First-principles data

amorphous MoO₃ with an OH density of 4.1 nm⁻², as a model of native Mo oxide, reaction [C2H3O2]* + MoO2Cl2 → Cl* + [C2H3O2]MoO2Cl* at a full inhibitor layer of acetic acid (bound by AcOH + OH* → C2H3O2* + H2O; 4.1 per nm²), at a gas pressure of 10 Pa, in a 1.46 nm² simulation cell by transition-state theory on rev-vdW-DF2//r²SCAN+rVV10 (remark: not checked against measurements; a structure isn't fully relaxed; from a constrained structure, not a true saddle; one patch of a glass that a learned potential made; the reference layer relaxed to a lower form; with estimated vibrations) => activation energy of the reaction from the adsorbed state, from the local Arrhenius slope at 400 °C 0.94 eV, log10(k/s⁻¹) from the adsorbed state at 400 °C 6.2, log10 of the rate constant of the reverse reaction in s⁻¹ at 400 °C 5.8, log10 of the one-way (forward) rate per site in s⁻¹ at 400 °C, with no reverse reaction -3.5
non-crystalline SiO₂ with 4.1 surface OH groups per square nanometer, reaction O-H* + HfCl4 → O-HfCl3* + HCl at a full inhibitor layer of (dimethylamino)dimethyl(3,3,3-trifluoropropyl)silane (bound by SiMe2(C2H4CF3)(NMe2) + H* → SiC5H10F3* + C2H7N; 2.1 per nm²), at a gas pressure of 10 Pa, in a 1.45 nm² simulation cell by transition-state theory on ωB97M-V//r²SCAN+rVV10 (remark: not checked against measurements; one patch of a glass that a learned potential made; the slab has a lower form; with estimated vibrations) => log10(net TOF / s⁻¹) at 150 °C, without competing reactions -1.6, log10(net TOF / s⁻¹) at 250 °C, without competing reactions -1.3, log10(net TOF / s⁻¹) at 350 °C, without competing reactions -1.2
H-terminated Ru(0001) with one H atom in every fcc hollow, reaction Hf(MeCp)2Me(OMe) → C14H19HfO* + H* (by C-H scission; Hf(MeCp)2Me(OMe) = methoxo(methyl)bis(methylcyclopentadienyl)hafnium), at a gas pressure of 10 Pa, in a 1.01 nm² simulation cell by transition-state theory on optB88-vdW//r²SCAN+rVV10 (remark: r2SCAN+rVV10 missed its lab check on sticking probabilities; another reaction may be faster; assumes that the H is carried off; crowded by its periodic images) => log10(net TOF / s⁻¹) at 150 °C, without competing reactions -9.8, log10(net TOF / s⁻¹) at 250 °C, without competing reactions -8.3, log10(net TOF / s⁻¹) at 350 °C, without competing reactions -7.3, log10(net TOF / s⁻¹) at 450 °C, without competing reactions -6.5
bare TiN(100), reaction [C6H5S]* + Mo(CO)6 → [C6H5S]Mo(CO)5* + CO at a full inhibitor layer of benzenethiol (bound by PhSH → C6H5S* + ½ H2; 2.8 per nm²), 1.78 nm² cell, gas at 10 Pa by transition-state theory on r²SCAN+rVV10 (remark: not checked against measurements; an unconfirmed saddle; its electronic state is in doubt; the separated products may be too high; with estimated vibrations) => log10(net TOF / s⁻¹) at 150 °C, without competing reactions -9.8, log10(net TOF / s⁻¹) at 250 °C, without competing reactions -8.3, log10(net TOF / s⁻¹) at 350 °C, without competing reactions -7.2
Cl-terminated monoclinic HfO₂(-111) (2.3 terminal and 6.9 bridging Cl nm⁻²), MoO2Cl2 adsorbed, in-plane cell area 1.31 nm² by rev-vdW-DF2//r²SCAN+rVV10 (remark: not checked against measurements; includes the strain of a crowded layer) => E_ads of the molecule (negative = bound) -0.38 eV
β-Si3N4(0001) with 6.0 OH and 6.0 NH per nm², carrying the product of O-H* + RuCp2 → O-Ru(C5H5)* + CpH, reaction Ru(C5H5)* + H2 → RuH(C5H5)* + H* (with that H on an atom that held the fragment), 1.50 nm² cell, gas at 10 Pa by transition-state theory on r²SCAN+rVV10 (remark: not checked against measurements; a higher saddle may lie on the way; an unconfirmed saddle; from a constrained structure, not a true saddle; the product can fall back, so it assumes a further step that takes 1 s; the slab has a lower form) => log10(net TOF / s⁻¹) at 150 °C, without competing reactions -10.4, log10(net TOF / s⁻¹) at 250 °C, without competing reactions -10.6, log10(net TOF / s⁻¹) at 350 °C, without competing reactions -10.7, log10(net TOF / s⁻¹) at 450 °C, without competing reactions -10.7
W(110) (clean surface), reaction MoCl5 → MoCl4* + Cl* at a full inhibitor layer of phenylphosphonic acid (bound by PhPO3H2 → PC6H6O3* + ½ H2; 2.0 per nm²), in-plane cell area 1.48 nm² by rev-vdW-DF2//r²SCAN+rVV10 (remark: not checked against measurements) => adsorbed-product state energy with respect to the isolated reactants -1.79 eV
hydroxylated w-ZnO(0001) with 5.6 bridging OH nm⁻², reaction Ru(dmbd)(CO)3 → Ru(dmbd)(CO)2* + CO (Ru(dmbd)(CO)3 = tricarbonyl(2,3-dimethylbutadiene)ruthenium), in-plane cell area 1.08 nm² by r²SCAN+rVV10 (remark: the polar slab has an unscreened field) => Bader charge on the reacting O atom in the transition state -1.22 e, Bader charge on the reacting Ru atom in the transition state 0.91 e, Bader charge on the reacting C atom in the transition state 0.95 e
hydroxylated m-ZrO₂(-111) with 4.5 nm⁻² bridging OH, after O-H* + MoO₂Br₂ → O-MoO₂Br* + HBr, H2 adsorbed, in-plane cell area 1.33 nm² by transition-state theory on HSE06-D3(BJ)//r²SCAN+rVV10 (remark: not checked against measurements) => activation energy of non-dissociative desorption at 250 °C (Arrhenius) 0.10 eV, log10 of the first-order rate constant for molecular desorption in s⁻¹ at 150 °C 12.7, log10 of the first-order rate constant for molecular desorption in s⁻¹ at 250 °C 12.9, log10 of the first-order rate constant for molecular desorption in s⁻¹ at 350 °C 13.0, log10 of the first-order rate constant for molecular desorption in s⁻¹ at 450 °C 13.1
Cu(111) (clean surface), reaction AlEt3 → C6H14Al* + H* (by C-H scission; AlEt3 = triethylaluminium) at a full inhibitor layer of aniline (bound by aniline → C6H6N* + ½ H2; 5.4 per nm²), at a gas pressure of 10 Pa, in a 1.48 nm² simulation cell by transition-state theory on r²SCAN+rVV10 (remark: not checked against measurements; from a constrained structure, not a true saddle; with estimated vibrations) => activation energy of the reaction from the adsorbed state, from the local Arrhenius slope at 250 °C 3.99 eV, log10 of the frequency factor for reaction of the adsorbed molecule in s⁻¹ at 250 °C 12.5, log10(k/s⁻¹) from the adsorbed state at 250 °C -25.9, log10 of the reactive sticking probability at 250 °C -39.3
model native oxide of W: a-WO₃, 4.1 OH nm⁻², reaction C4H10O3P* + H2 → BuPO3H2 + H* at a full inhibitor layer of butylphosphonic acid (bound by BuPO3H2 + OH* → PC4H10O3* + H2O; 1.4 per nm²), in-plane cell area 1.46 nm² by rev-vdW-DF2//r²SCAN+rVV10 (remark: r2SCAN+rVV10 missed its lab check on layers' densities and losses; one patch of a glass that a learned potential made) => adsorbed-product state energy with respect to the isolated reactants 1.31 eV
native oxide of Co metal (wurtzite CoO(0001) model, 5.7 bridging OH groups per nm²), reaction Ru(tmm)(CO)3 → Ru(tmm)(CO)2* + CO (Ru(tmm)(CO)3 = tricarbonyl(trimethylenemethane)ruthenium) at a full inhibitor layer of (dimethylamino)trimethylsilane (bound by SiMe3(NMe2) + H* → SiC3H9* + C2H7N; 2.8 per nm²), less one molecule per cell,, in-plane cell area 1.40 nm² by r²SCAN+rVV10 => Bader charge on the reacting O atom in the transition state -1.21 e, Bader charge on the reacting Ru atom in the transition state 0.88 e, Bader charge on the reacting C atom in the transition state 1.13 e
Si(100)-(2×1), with one H on each dimer atom, carrying the product of Mo(MeCp)(CO)2(NO) → Mo(MeCp)(CO)(NO)* + CO, reaction MoH(MeCp)(CO)(NO)* + H2 → MoH2(CO)(NO)* + MeCpH, at a gas pressure of 10 Pa, in a 1.18 nm² simulation cell by transition-state theory on r²SCAN+rVV10 (remark: not checked against measurements; a lower path may exist) => activation energy of the reaction from the adsorbed state, from the local Arrhenius slope at 250 °C 1.46 eV, log10 of the frequency factor for reaction of the adsorbed molecule in s⁻¹ at 250 °C 9.1, log10(k/s⁻¹) from the adsorbed state at 250 °C -5.0, log10 of the one-way (forward) rate per site in s⁻¹ at 250 °C, with no reverse reaction -11.9
Al₂O₃ (amorphous, bare surface), reaction RuCp2 → Ru(C5H5)* + C5H5* (RuCp2 = bis(cyclopentadienyl)ruthenium), in-plane cell area 1.11 nm² by ωB97M-V//r²SCAN+rVV10 (remark: r2SCAN+rVV10 missed its lab check on barriers; a lower path may exist; one patch of a glass that a learned potential made) => TS energy relative to separated reactants 1.57 eV
hydroxylated hexagonal La2O3(0001), with 10.0 OH per nm², reaction Ru(tmm)(CO)3 → Ru(tmm)(CO)2* + CO (Ru(tmm)(CO)3 = tricarbonyl(trimethylenemethane)ruthenium) at a full inhibitor layer of butanethiol (bound by BuSH + OH* → C4H9S* + H2O; 5.8 per nm²), 1.20 nm² cell, gas at 10 Pa by transition-state theory on optB88-vdW//r²SCAN+rVV10 (remark: not checked against measurements; from a constrained structure, not a true saddle; the final products' energy is unknown; the slab has a lower form; the surface has many forms, and lower ones may exist; with estimated vibrations) => log10(net TOF / s⁻¹) at 150 °C, without competing reactions -96.3, log10(net TOF / s⁻¹) at 250 °C, without competing reactions -78.2, log10(net TOF / s⁻¹) at 350 °C, without competing reactions -65.8
bare cubic TaN(100), distorted, reaction Ru(EtCp)2 → C14H17Ru* + H* (by C-H scission, on the surface's metal atoms; Ru(EtCp)2 = bis(ethylcyclopentadienyl)ruthenium), 1.54 nm² cell by RPBE//r²SCAN+rVV10 (remark: r2SCAN+rVV10 missed its lab check on barriers; a higher saddle may lie on the way; a structure isn't fully relaxed; its electronic state is in doubt; the ideal slab's distortion is peculiar to this cell) => reaction barrier from the adsorbed state 1.85 eV, TS energy relative to separated reactants 2.41 eV
bare Mo(110), reaction AlCl3 → AlCl* + Cl* + Cl* at a full inhibitor layer of (dimethylamino)trimethylsilane (bound by SiMe3(NMe2) → SiC5H14N* + ½ H2; 2.0 per nm²), 1.54 nm² cell by r²SCAN+rVV10 (remark: the inhibitors move aside, over an unknown barrier) => TS Al···Cl distance, shorter reacting contact 2.34 Å, d_long(Al-Cl) of the reacting pairs at the TS 2.57 Å, reacting Al-Mo distance at the transition state 2.93 Å, reacting Cl-Mo distance at the transition state 3.23 Å
Rh(111) (clean surface), reaction Ru(EtCp)2 → C14H17Ru* + H* (by C-H scission; Ru(EtCp)2 = bis(ethylcyclopentadienyl)ruthenium) at a full inhibitor layer of aniline (bound by aniline → C6H6N* + ½ H2; 3.0 per nm²), at a gas pressure of 10 Pa, in a 0.99 nm² simulation cell by transition-state theory on optB88-vdW//r²SCAN+rVV10 (remark: not checked against measurements; crowded by its periodic images; its electronic state is in doubt; r2SCAN+rVV10's magnetism here may be an artefact; with estimated vibrations) => activation energy of the reaction from the adsorbed state, from the local Arrhenius slope at 250 °C 1.70 eV, log10(k/s⁻¹) from the adsorbed state at 250 °C -3.4
Si0.5Ge0.5(100)-(2×1), with one H on each dimer atom, reaction Ge-H* + SiCl4 → Ge-SiCl3* + HCl, 1.22 nm² cell by r²SCAN+rVV10 (remark: this method missed its lab check on barriers; one random arrangement of the alloy; other bonds change too) => reaction barrier from the adsorbed state 1.88 eV, TS energy relative to separated reactants 1.56 eV
Pt(111) (clean surface), reaction Ru(tmm)(CO)3 → C7H5O3Ru* + H* (by C-H scission; Ru(tmm)(CO)3 = tricarbonyl(trimethylenemethane)ruthenium) at a full inhibitor layer of butanal (bound by butanal → C4H7O* + ½ H2; 5.4 per nm²), at a gas pressure of 10 Pa, in a 1.67 nm² simulation cell by transition-state theory on r²SCAN+rVV10 (remark: not checked against measurements; a higher saddle may lie on the way; an unconfirmed saddle; the inhibitors move aside, over an unknown barrier; the reference layer relaxed to a lower form; with estimated vibrations) => activation energy of the reaction from the adsorbed state, from the local Arrhenius slope at 250 °C 2.92 eV, log10 of the frequency factor for reaction of the adsorbed molecule in s⁻¹ at 250 °C 11.8, log10(k/s⁻¹) from the adsorbed state at 250 °C -16.4, log10 of the rate constant of the reverse reaction in s⁻¹ at 250 °C 5.3, log10 of the reactive sticking probability at 250 °C -31.3